Calculated properties

| formula | space group | system | theory | remark | electron band mass [mₑ] |
|---|---|---|---|---|---|
| In2S2Se | R-3m, No. 166 | 2D sheet, 1L nanosheet | rMGGAC | doubtful: the run may have ended in a false, metastable or unconverged electronic or spin state | 0.25 |
| Rb2NiSb2 | Cmcm, No. 63 | - | r2SCAN+rVV10 | - | 0.25 |
| Be2Zn3SSe4 | I-4m2, No. 119 | - | HISS | - | 0.22 |
| Mg3ZnIn4As4Se4 | R3m, No. 160 | - | r2SCAN | - | 0.08 |
| InGeS3 | C2/m, No. 12 | - | r2SCAN+D3(BJ)-ATM | - | 0.31 |
| Mg4CdGeS4Te2 | Cm, No. 8 | - | r2SCAN | - | 0.33 |
| MgTl2Cl4 | C2/m, No. 12 | - | HSE06 | - | 0.94 |
| Pb2Ca2SbBiS | I4mm | - | r2SCAN | - | 0.26 |
| Sc4GeO8 | C2/m, No. 12 | - | r2SCAN | - | 0.95 |
| AlOCl | Pca21 | sheet, 2 layers | r2SCAN+D3(BJ) | - | 0.48 |
| Cs2ZrCl4Br2 | C2/m | - | r2SCAN+SOC | doubtful | 2.57 |
| Cs2TlSb | Imm2 | - | r2SCAN | - | 0.98 |
| Ge5Si | C2/m, No. 12 | - | r2SCAN | - | 0.08 |
| Ga2Al2BAs5 | R3m, No. 160 | - | r2SCAN | - | 0.10 |
| Li6AsPS2Se6 | Cm, No. 8 | - | PBEsol | - | 1.08 |
| BaSr3S2H4 | Cm, No. 8 | - | r2SCAN | doubtful | 0.66 |